DFT results

compound & system & theory & remark & Al-N bond length (min) [Å] & longest Al–N bond [Å] & bond distance R(Al–F) [Å] \\
\hline
(0001) surface of AlN with three fluorine atoms for every four outermost aluminum atoms & surface Al atom (bonded to 3 N and F; 1.8 Å below the adsorbate-free surface's top heavy atom) beside reacted AlMe2Cl (split into C2H6Al (on Al and F) and Cl (on Al)), surface coverage 1.00 nm⁻² & r2SCAN+rVV10 & the slab has an unscreened polarization field; other products may be lower & 1.86 & 1.91 & 1.93 \\